Simulation summary

- 4H-SiC, cobalt in an interstitial position (Co_i), 4H polytype, charge 0, spin 1/2, about Cs symmetry, nucleus: C with 4 Si at 1.88 to 1.89 Å, 4.76 Å from the atom with the most spin, mean of 2 alike: hybrid DFT (HSE06) (remark: this charge is never the stable one) principal ¹³C hyperfine value (smallest in size) 3.61 MHz, principal ¹³C hyperfine value (middle in size) 3.74 MHz, principal ¹³C hyperfine value (largest in size) 6.55 MHz, core-polarization part of the isotropic ¹³C hyperfine coupling -0.86 MHz
- cubic diamond (C), divacancy (V2) (VC–VC), charge 0, spin 1, about C2 symmetry, nucleus: C with 4 C at 1.54 to 1.57 Å, 3.86 Å from the atom with the most spin, mean of 2 alike: hybrid DFT (HSE06) (remark: the ground state is unsure; may be spin-contaminated) principal ¹³C hyperfine value (smallest in size) 10.5 MHz, principal ¹³C hyperfine value (middle in size) 10.7 MHz, principal ¹³C hyperfine value (largest in size) 16.5 MHz, core-polarization part of the isotropic ¹³C hyperfine coupling -1.73 MHz